{"compound": "α-quartz GeO2", "space_group": "P3121", "system": "B on Ge's site, net spin 2 μB at charge +1 and 1 μB at charge 0, in a metastable form at charge +1", "method": "r²SCAN", "remark": "the same atoms are lower as another defect; one charge would lose its carrier to a band; depends on the cell's size; this method missed its lab check", "(0/+) donor level above the valence band [eV]": -0.12, "(0/+) donor level below the conduction band [eV]": 4.34}
{"compound": "Si2CN4", "space_group": "Aea2", "system": "Pb on C's site", "method": "G0W0@r2SCAN + r2SCAN relaxation energies", "remark": "spin-orbit coupling matters here, and is left out; a charge may not be stable; an unsure finite-size correction; the carriers may be the host's own; the host's gap may be too narrow; not converged with the cell's size; not checked against measurements", "(3-/2-) triple acceptor level above the valence band [eV]": 6.36}
{"compound": "AlN", "system": "Si_Al–V_N pair, total magnetic moment 1 μB for q = -1 and 0 μB for q = -2, metastable configuration at q = -1", "method": "r²SCAN", "remark": "one charge is never the lowest (negative U); this method missed its lab check", "(2-/-) double acceptor level above the valence band [eV]": 4.03, "(2-/-) double acceptor level below the conduction band [eV]": 0.88}
{"compound": "corundum (Al2O3)", "system": "C_O defect, total magnetic moment 1 μB for q = +5 and 0 μB for q = +4, metastable configuration at q = +4", "method": "HISS", "remark": "it has rearranged away from the named sites; one charge is never the lowest (negative U); the same atoms are lower as another defect; an unsure charge correction; this method missed its lab check", "(4+/5+) transition level above the valence band [eV]": 1.29, "(4+/5+) transition level below the conduction band [eV]": 8.16}
{"compound": "Ti_ad on free-standing puckered single-layer SnSe", "method": "HSE06", "remark": "the same atoms are lower as another defect; an unsure charge correction; a charge is only barely stable; such values missed their lab check", "(2-/-) double acceptor level above the valence band [eV]": 1.58, "(2-/-) double acceptor level below the conduction band [eV]": 0.02, "CTL (-1/-2) w.r.t. vacuum [eV]": -3.19}
{"compound": "CdTe", "system": "Mo_Cd defect, spin magnetic moments of 3 and 4 μB in charge states +1 and 0, respectively", "method": "HSE06", "(0/+) donor level above the valence band [eV]": 0.89, "(0/+) donor level below the conduction band [eV]": 0.63}
{"compound": "monoclinic HfO2", "space_group": "P21/c", "system": "C on O's site next to a vacancy of O, on the O site with 4 Hf neighbours at a mean 2.20 Å and the O site with 4 Hf neighbours at a mean 2.20 Å, net spin 1 μB at charge -1 and 0 μB at charge -2, in a metastable form at charge -1", "method": "HISS", "remark": "this method missed its lab check", "(2-/-) double acceptor level above the valence band [eV]": 5.05, "(2-/-) double acceptor level below the conduction band [eV]": 1.52}
{"compound": "ordered In0.25Al0.75As", "space_group": "P-43m", "system": "Te_As defect, ordered alloy", "method": "r2SCAN with HSE06 band edges + a hydrogenic model with r2SCAN's band mass", "remark": "this method missed its lab check", "(0/+) donor level above the valence band [eV]": 2.10, "(0/+) donor level below the conduction band [eV]": 0.05}
{"compound": "rhombohedral AlLaO3", "space_group": "R-3c", "system": "Ag_Al defect", "method": "r2SCAN with HSE06 band edges", "remark": "less sure for a partly filled d or f shell; r2SCAN misplaces the host's 4f levels; the host's gap may be too narrow", "(2-/-) double acceptor level above the valence band [eV]": 3.22, "(2-/-) double acceptor level below the conduction band [eV]": 2.10}
{"compound": "GaN", "system": "P_N–F_i pair, spin magnetic moments of 1 and 0 μB in charge states 0 and -1, respectively", "method": "DD-r2SCAN", "remark": "one charge is never the lowest (negative U)", "(-/0) acceptor level above the valence band [eV]": 1.38, "(-/0) acceptor level below the conduction band [eV]": 2.31}
{"compound": "3C-SiC", "system": "W_Si defect, spin magnetic moments of 1 and 2 μB in charge states +1 and 0, respectively", "experiment": "SiC (4H, P63mc): defect level below the conduction band = 1.45 eV (for W, deep donor (+/0), approximate optical photoionization threshold, photo-induced absorption threshold)", "method": "r²SCAN", "remark": "this method missed its lab check", "(0/+) donor level above the valence band [eV]": 1.38, "(0/+) donor level below the conduction band [eV]": 0.34}
{"compound": "cubic BP", "system": "Li_B defect", "method": "r2SCAN with HSE06 band edges", "(0/+) donor level above the valence band [eV]": 0.42, "(0/+) donor level below the conduction band [eV]": 1.54, "(-/0) acceptor level above the valence band [eV]": 0.78, "(-/0) acceptor level below the conduction band [eV]": 1.18, "(2-/-) double acceptor level above the valence band [eV]": 1.38, "(2-/-) double acceptor level below the conduction band [eV]": 0.58}
{"compound": "monoclinic ZrO2", "space_group": "P21/c", "system": "Ca_Zr–H_i pair, ground-state configuration in each charge state", "method": "HSE06", "remark": "the pair may not be bound; not checked against measurements", "(3-/-) transition level above the valence band [eV]": 4.50, "d(ET − EV)/dp, -1/-3 level [meV/GPa]": 9, "pressure coefficient of the depth of the (-1/-3) charge transition level below the conduction band edge [meV/GPa]": -13}
{"compound": "ordered Mg0.75Cd0.25Te", "space_group": "P-43m", "system": "Mo_Cd defect, ordered alloy", "method": "r2SCAN+rVV10 with HSE06 band edges", "remark": "spin-orbit coupling matters here, and is left out; less sure for a partly filled d or f shell; the host's gap may be too narrow", "(+/2+) double donor level above the valence band [eV]": 0.68, "(+/2+) double donor level below the conduction band [eV]": 2.08, "(-/+) transition level above the valence band [eV]": 1.74, "(-/+) transition level below the conduction band [eV]": 1.02}
{"compound": "ordered Hf0.5Zr0.5O2", "space_group": "Pc", "system": "La_Zr–W_Hf pair, ordered alloy, lowest-energy configuration for each charge state", "method": "HSE06", "remark": "not checked against measurements", "(-/0) acceptor level above the valence band [eV]": 3.76, "d(ET − EV)/dp, 0/-1 level [meV/GPa]": 12, "pressure coefficient of the depth of the (0/-1) charge transition level below the conduction band edge [meV/GPa]": -1}
{"compound": "ordered GeSe0.25S0.75", "space_group": "P-1", "system": "C_Ge defect, ordered alloy, Wyckoff position 2i with 2 S and 1 Se neighbors at an average distance of 2.47 Å", "method": "r2SCAN+rVV10 with HSE06 band edges", "(2-/-) double acceptor level above the valence band [eV]": 1.26, "(2-/-) double acceptor level below the conduction band [eV]": 0.36}
{"compound": "rhombohedral TiBaO3", "system": "Ir_Ba defect", "method": "DD-RSH-CAM", "remark": "spin-orbit coupling matters here, and is left out; less sure for a partly filled d or f shell; an unsure finite-size correction; the carriers may be the host's own; a charge may not be stable", "(4+/7+) transition level above the valence band [eV]": 1.19, "(4+/7+) transition level below the conduction band [eV]": 4.00}
{"compound": "GaP", "system": "Mn_Ga defect, spin magnetic moments of 4 and 5 μB in charge states 0 and -1, respectively", "experiment": "GaP (F-43m): defect level above the valence band = 400 meV (for Mn, acceptor, Mn3+ (d4)), defect level above the valence band = 400 meV (for Mn, acceptor, Ga site)", "method": "r²SCAN", "remark": "this method missed its lab check", "(-/0) acceptor level above the valence band [eV]": 0.28, "(-/0) acceptor level below the conduction band [eV]": 1.56}
{"compound": "BN", "space_group": "F-43m", "system": "C_B–C_B pair, ground-state configuration in each charge state", "method": "HSE06", "remark": "not checked against measurements", "(0/+) donor level above the valence band [eV]": 4.11, "d(ET − EV)/dp, +1/0 level [meV/GPa]": 16, "pressure coefficient of the depth of the (+1/0) charge transition level below the conduction band edge [meV/GPa]": -13}
{"compound": "ordered In0.25Al0.75P", "space_group": "P-43m", "system": "Sn_P defect, ordered alloy", "method": "G0W0@r2SCAN + r2SCAN relaxation energies", "remark": "a charge may not be stable; the host's gap may be too narrow; a doubtful quasiparticle; not converged with the cell's size; not checked against measurements", "(+/2+) double donor level above the valence band [eV]": 0.22}
{"compound": "GaAs", "system": "C_As–V_As pair, spin magnetic moments of 1 and 0 μB in charge states +1 and 0, respectively", "method": "HSE06", "remark": "one charge is never the lowest (negative U)", "(0/+) donor level above the valence band [eV]": 0.07, "(0/+) donor level below the conduction band [eV]": 1.28}
{"compound": "Al7BN8", "space_group": "Cm", "system": "Li_i defect, ordered alloy", "method": "G0W0@r2SCAN + r2SCAN relaxation energies", "remark": "a lower state may be missing; the carriers may be the host's own; the host's gap may be too narrow; not converged with the cell's size; not checked against measurements", "(0/+) donor level above the valence band [eV]": 4.34}
{"compound": "InP", "system": "P_In defect, total magnetic moment 1 μB for q = +1 and 0 μB for q = 0, metastable configuration at q = 0", "method": "HSE06", "(0/+) donor level above the valence band [eV]": 1.12, "(0/+) donor level below the conduction band [eV]": 0.23}
{"compound": "hexagonal CdSe", "system": "Rh_Cd defect", "method": "DD-RSH-CAM", "remark": "spin-orbit coupling matters here, and is left out; less sure for a partly filled d or f shell", "(0/+) donor level above the valence band [eV]": 0.13, "(0/+) donor level below the conduction band [eV]": 1.97}
{"compound": "MgO", "system": "Cr_Mg defect, spin magnetic moments of 2 and 3 μB in charge states +2 and +1, respectively", "method": "r²SCAN", "remark": "this method missed its lab check", "(+/2+) double donor level above the valence band [eV]": 0.18, "(+/2+) double donor level below the conduction band [eV]": 5.51}
{"compound": "added Y atom in a-AlN", "system": "averaged over cells with only the lowest-energy site of each counted", "method": "PBEsol on r2SCAN geometries", "remark": "not checked against measurements; a learned potential made the glass; a charge between them is left out, as it didn't stay on the guest", "(+/3+) transition level above the valence band [eV]": 0.79}
{"compound": "ZnGaInO4", "space_group": "P2/m", "system": "Ga_Zn–O_i pair, cation-ordered structure, total magnetic moment 1 μB for q = 0 and 0 μB for q = -1", "method": "HSE06", "remark": "one charge is never the lowest (negative U)", "(-/0) acceptor level above the valence band [eV]": 1.71, "(-/0) acceptor level below the conduction band [eV]": 1.31}
{"compound": "Ta3N5", "space_group": "Cmcm", "system": "Pt_i defect", "method": "HSE06", "remark": "a lower state may be missing; spin-orbit coupling matters here, and is left out; less sure for a partly filled d or f shell; a charge may not be stable; this method missed its lab check", "(2+/4+) transition level above the valence band [eV]": 0.04, "(2+/4+) transition level below the conduction band [eV]": 2.23}
{"compound": "Si", "system": "Sb_Si–Si_i pair, total magnetic moment 0 μB for q = +3 and 1 μB for q = +2, metastable configuration at q = +2", "method": "HSE06", "remark": "the pair isn't bound at some charges", "(2+/3+) triple donor level above the valence band [eV]": 0.29, "(2+/3+) triple donor level below the conduction band [eV]": 0.84}
{"compound": "beta-Si3N4", "system": "Hf_Si–V_N pair, 3-fold Si-coordinated N site, mean distance 1.74 Å, total magnetic moment 0 μB for q = -1 and 1 μB for q = -2, metastable configuration for q = -1", "method": "r²SCAN", "remark": "this method missed its lab check", "(2-/-) double acceptor level above the valence band [eV]": 3.91, "(2-/-) double acceptor level below the conduction band [eV]": 1.08}
{"compound": "ordered In0.75Al0.25As", "space_group": "P-43m", "system": "Cd_In defect, ordered alloy", "method": "DD-RSH-CAM", "remark": "spin-orbit coupling matters here, and is left out; may be too deep; this method missed its lab check", "(-/0) acceptor level above the valence band [eV]": 0.25, "(-/0) acceptor level below the conduction band [eV]": 0.91}
{"compound": "ordered Ga0.125Al0.875N", "space_group": "Cm", "system": "Au_Al defect, atomically ordered alloy, substitution at the 2a Wyckoff site, 4 neighbouring N atoms, average site–N distance 1.90 Å", "method": "G0W0@r2SCAN + r2SCAN relaxation energies", "remark": "spin-orbit coupling matters here, and is left out; less sure for a partly filled d or f shell; the host's gap may be too narrow; not converged with the cell's size; not checked against measurements", "(2-/-) double acceptor level above the valence band [eV]": 3.04}